Simulation summary

At the DFT-r2SCAN level, a neutral copper vacancy defect (site 1 of 2) in AgCu6In (#187) (24-atom cell) shows an average outward displacement of the defect's nearest neighbors of -0.011 Å and a maximum host-atom displacement Δr_max of 0.197 Å.
According to DFT-r2SCAN, a neutral Cu vacancy in CuH3NCl (I213) (48-atom cell) has an average outward displacement of the defect's nearest neighbors of -0.153 Å and a maximum host-atom displacement Δr_max of 0.250 Å.
At the DFT-r2SCAN level, a neutral Ge vacancy in Sr2Pd3Ge (R-3m) (24-atom cell) shows an average outward displacement of the defect's nearest neighbors of 0.068 Å and a maximum host-atom displacement Δr_max of 0.122 Å.
According to DFT-PBEsol, a neutral nitrogen vacancy defect in Ba4SrB3N6 (#229) (28-atom cell) has an average outward displacement of the defect's nearest neighbors of 0.114 Å and a maximum host-atom displacement Δr_max of 0.136 Å.